{"compound": "LiBaAs", "space_group": "P-6m2", "system": "-1.2% biaxial strain in the (0001) plane", "method": "DFT-PBE", "ε⊥ (normal to the (0001) plane) [%]": 0.379}
{"compound": "cubic LAO", "system": "+3% uniaxial strain along [111], other dimensions held", "method": "PBEsol+D3(BJ)", "calculated band gap [eV]": 3.13, "measured": "unstrained LaAlO3 (amorphous): band gap 5.6 eV"}